| Formula | Symmetry | Case | Functional | Remark | Result |
|---|---|---|---|---|---|
| GeN8Si4Zr | No. 1 | - | GFN1-xTB (tight binding) | doubtful | electron effective mass m* 4.99 mₑ |
| S4VZr | No. 7 | - | mBJ | - | total magnetic moment per atom 0.2 Bohr magnetons per atom |
| Sn4TeS3Se4 | P3m1 | sheet, 2 layers | r²SCAN+D3(BJ) | - | mean nearest-neighbour distance 2.658 angstrom; vertical distance between the top and bottom atoms 9.729 angstrom; average interlayer distance d 6.297 angstrom |
| D023-Ga3Zr (1 0 0) | - | 6.0 Å film | WC | - | vacuum work function 4.1 eV |